DFT results

Compound  Case  Functional  Remark  Log10 of the reaction probability per collision from the gas (300 °C, if the layer doesn't block it)
cleavage of adsorbed CH₃CH(CH₃)OH to adsorbed CH₃C(CH₃)OH plus adsorbed H on Mo(110) precovered to 1.1 PhMe per nm²  simulation cell of 1.75 nm² in the surface plane  harmonic transition-state theory on r2SCAN+rVV10//rev-vdW-DF2  the same calculation in rev-vdW-DF2 missed its lab check on clean surfaces' barriers; any barrier to entering the layer is left out; may be too fast, as any rise to the separated fragments isn't counted  -2.1
the reaction HCOOH* → COOH* + H* on Ru(10-15) precovered with 1.8 (Cp) per nm²  1.69 nm² cell  harmonic transition-state theory on rev-vdW-DF2  this method missed its lab check on clean surfaces' barriers; any barrier to entering the layer is left out; no saddle, as the path falls straight to the products  0.0
Rh(acac)(CO)₂_ad → Rh(CH₃C(O)CHC(CH₂)O)(CO)₂_ad + H_ad on rhodium (111) bearing 6.4 preadsorbed CH₃ per nm²  1.57 nm² cell, acac: acetylacetonate  harmonic transition-state theory on optB88-vdW//rev-vdW-DF2  the same calculation in rev-vdW-DF2 missed its lab check on clean surfaces' barriers; the barrier may be too high, as the path starts above the reactants' lowest state; any barrier to entering the layer is left out; may be too fast, as any rise to the separated fragments isn't counted  0.0
Si₂H₆* → SiH₃SiH₂* + H* on acac-precovered Ir(211) (1.6 acac/nm²)  1.82 nm² cell, acac: acetylacetonate  harmonic transition-state theory on RPBE//rev-vdW-DF2  the layer has a lower arrangement that the search missed; the search may have missed a lower arrangement of the layer; the saddle is mainly another motion than the bond's breaking; may be too fast, as any rise to the separated fragments isn't counted; a reactant or product has no intact minimum  -8.2